Computed values

- Al6GaP6As (space group R3m), neutral Al vacancy defect (v_{Al}) (site 3 of 6), supercell of 42 atoms: LDA (remark: doubtful: the moment doesn't fit the electron count, so bands are partly filled on this k-mesh) net spin moment of the cell 1.125 μB, largest spin moment on one atom 0.159 μB
- ScI3, Ti substituting for Sc (Ti_{Sc}) in a sheet, 1 of 8 replaced: PET-OMat-S (machine-learned potential) substitution energy 2.0 eV
- Al3Ga4P4As3 (space group Cm), neutral interstitial O atom (O_{i}), supercell of 42 atoms: HSE06 computed widest gap near the Fermi level 2.162 eV, computed gap between filled and empty levels 2.162 eV
- Sn3BiTe4 (space group R-3m), (10-10) surface, 4.0 Å film: LDA (remark: doubtful: it includes the strain energy of another functional's geometry) surface energy 0.4 J/m²
- NbTaS5 (space group C2): HSE06 computed band gap 0.9 eV
- double perovskite OsScCa2O6(010) surface, 8.4 Å thick layer: PBEsol (remark: not the ground state) net magnetic moment 0.3 μB per atom
- Cd3Zn5S5Se3 (space group P1), neutral S-on-Se antisite (next to 3 Cd and 1 Zn), 32-atom cell, from the pure elements: rev-vdW-DF2 (remark: doubtful: it includes the strain energy of another functional's geometry) formation energy -0.5 eV
- Ta2HfN (space group P4/nmm), Mo substituting for Hf (Mo_{Hf}), 1 of 8 replaced: r2SCAN substitution energy 2.4 eV
- Hf6CN (space group P312): SevenNet-l3i5 (machine-learned potential) formation energy -0.8 eV per atom
- Co2CrGe Heusler alloy(110) surface, 6.0 Å thick layer: PBEsol work function 4.7 eV
- GaAlAg2Te4 (space group I-4): PBEsol formation energy -0.3 eV per atom
- AlZn2Y2 (space group P4/mbm): PET-OMat-S (machine-learned potential) shear modulus (Hill average) 29.43 GPa, Young's modulus (Hill average) 76.69 GPa, elastic constant C11 110.4 GPa, elastic constant C12 28.02 GPa, elastic constant C13 57.86 GPa, elastic constant C33 75.24 GPa
- V6HfP4 (space group P-6m2), neutral P vacancy defect (Va_{P}) (9-fold site), supercell of 33 atoms: r2SCAN mean outward shift of the defect site's first shell of neighbours -0.120 Å, largest shift of a host atom 0.182 Å
- DyCuAs2 (space group P4/nmm): PBEsol+SOC (remark: doubtful) density of states within about 0.2 eV of the Fermi level 1.740 states/eV per atom
- Ti3Cu2Pb3 (space group P-62m): HSE06 computed band gap 0.0 eV
- InCuAg3(100) surface (space group Pnma), 10.5 Å thick layer: HSE06 work function 4.2 eV
- PtTe (space group R-3m): HISS density of states within about 0.4 eV of the Fermi level 0.348 states/eV per atom
- RbCsBr2F2(100) surface (space group I4mm), 10.4 Å thick layer: MS1 computed smallest direct gap 2.702 eV
- WZnCd2O6 (space group P21/c): r²SCAN+D3(BJ)-ATM computed widest gap near the Fermi level 2.846 eV, computed gap between filled and empty levels 2.846 eV
- Au2RhSc(100) surface (space group I-4m2), 8.1 Å thick layer: HSE06 density of states within about 0.2 eV of the Fermi level 0.252 states/eV per atom
- SnGaMg4, slab cut parallel to the (101) plane, approx. thickness: 11 Å, orientation: {111} (parent cubic basis), substitution: Li for outermost Mg: HSE06 computed band gap 0.0 eV
- AgCsC2 (space group P42/mmc), Si substituting for C (Si_{C}), 1 of 16 replaced: DD-RSH-CAM computed widest gap near the Fermi level 3.763 eV, computed gap between filled and empty levels 3.763 eV
- Zn2BaSb2(11-20) surface (space group P-3m1), 9.1 Å thick layer: HSE06 electron affinity 2.6 eV
- NiTlO3(100) surface (space group Pnma), 10.6 Å thick layer: HSE06 net magnetic moment 0.2 μB per atom